DFT results

Task: estimate the r2SCAN result for transgranular (lattice) diffusion of F in fcc Cu (remark: this method missed its lab check).
Answer: E<sub>m</sub>(F_Cu–V_Cu) 1.04 eV and migration barrier of interstitial F 0.21 eV